Computed values

NaPt2Zn3 (space group P6/mmm)
functional: r²SCAN
bulk modulus: 98 GPa

SrCa3N6 (space group C2/m)
functional: r²SCAN
density: 3.09 g/cm³
energy above competing phases: 43 meV/atom
cohesive energy: 4.35 eV/atom
states at Fermi level: 0.38 per eV per atom